Within PBE+D3(BJ), ZnCl2 (zinc chloride) in R-3m is found to have a static ε_r of 9.3.
TiMoHf2O8 in P-42m was studied in CHGNet 0.3.0 (machine-learned potential), where its cell volume per atom equals 10.9 Å^3/atom.
Within PBEsol, Cr2WB3 in Amm2 (-1% biaxial strain in the (001) plane) is found to have a lattice parameter along the a axis of 8.784 Å, a b of 2.978 Å, a lattice parameter c of 8.088 Å, a crystal density of 10.06 g/cm^3, a nearest-neighbor distance averaged over all atoms of 1.974 Å and a distance from boron to the closest atom in its first coordination shell of 1.738 Å.
GaIn5P6 in P31m was studied in PET-OMAD-S (machine-learned potential), where its G_H equals 31.50 GPa, its Young's modulus E in the Hill approximation equals 81.56 GPa, its elastic modulus C11 equals 109.7 GPa, its elastic modulus C12 equals 48.81 GPa, its elastic modulus C13 equals 37.16 GPa and its elastic modulus C33 equals 129.8 GPa.